First-principles data

monoclinic K₅AmMo₄O₁₆ (P2/m) | r2SCAN meta-GGA | mean net atomic charge of K from Bader analysis 0.88 e | mean net atomic charge of Am from Bader analysis 2.21 e | mean net atomic charge of Mo from Bader analysis 2.69 e | mean net atomic charge of O from Bader analysis -1.09 e
hexagonal Sc₃Zr₃IrTe₂ (P-62m) | r2SCAN meta-GGA | first-neighbor distance r(Sc–Ir) 2.64 angstrom | first-neighbor distance r(Sc–Te) 3.00 angstrom | first-neighbor distance r(Zr–Te) 3.01 angstrom
hexagonal La₃BiN (P6₃/mmc) | r2SCAN+rVV10 | bandgap calculated with spin–orbit coupling (SOC) 0.00 eV
Y₃Ga₅O₁₂ garnet | r2SCAN meta-GGA | electron effective mass m* 0.35 mₑ
rhombohedral La₃Zn₂Al₇ (R-3m) | r2SCAN meta-GGA | first-neighbor distance r(Zn–Al) 2.65 angstrom | shortest Al–Al distance 2.80 angstrom | first-neighbor distance r(La–Al) 3.28 angstrom | first-neighbor distance r(La–Zn) 3.29 angstrom
cubic NbW₂Mo (F-43m) | r2SCAN meta-GGA | first-neighbor distance r(Nb–Mo) 2.76 angstrom | first-neighbor distance r(Nb–W) 2.76 angstrom | shortest W–W distance 2.76 angstrom
KLi4Pd3F12 (Im-3) | r2SCAN meta-GGA | magnetic polarization J 0.053 T | spin polarization at EF -100 %
monoclinic GaTeSe₂ (Pm) | r2SCAN+rVV10 | ∂Eg/∂p -8.2 meV/GPa | calculated ∂Eg/∂(ln V) 0.18 eV | calculated volume deformation potential of the minimum direct band gap 0.18 eV | B 21.9 GPa
C28H20Br2HgN8O2 (P-1) | r2SCAN+rVV10 | calculated minimum direct band gap with spin-orbit coupling 1.83 eV
ZrCu2As2 (P-3m1) | r2SCAN meta-GGA | first-neighbor distance r(Cu–As) 2.39 angstrom | first-neighbor distance r(Zr–As) 2.77 angstrom
rhombohedral DyMo₆Se₈ (R-3) | r2SCAN meta-GGA | elastic constant C11 111 GPa | elastic constant C12 48.6 GPa | elastic constant C13 57.7 GPa | elastic constant C33 211 GPa | elastic constant C44 46.9 GPa | elastic constant C14 12.4 GPa
monoclinic Ti₂PdIn (P2₁/m) | r2SCAN meta-GGA | Ti 3d electron count per atom (filled states) 2.9 | DOS-weighted average of E − EF over occupied Ti 3d states -1.51 eV | Pd 4d electron count per atom (filled states) 9.2 | DOS-weighted average of E − EF over occupied Pd 4d states -3.45 eV | In 5s electron count per atom (filled states) 1.2 | DOS-weighted average of E − EF over occupied In 5s states -6.23 eV